Computed values

- TiSc4N5 [C2/m, #12]: r2SCAN crystal density 4.54 g/cm^3, energy relative to competing phases 1 meV atom⁻¹, cohesive energy 6.61 eV atom⁻¹, D(EF) 0.16 per eV per atom
- orthorhombic MgGeN2 [Pna21, #33]: r2SCAN crystal density 4.42 g/cm^3, energy relative to competing phases -255 meV atom⁻¹, cohesive energy 4.53 eV atom⁻¹ [experimental value: density 4.41 g/cm³ (X-ray density, X-ray powder diffraction)]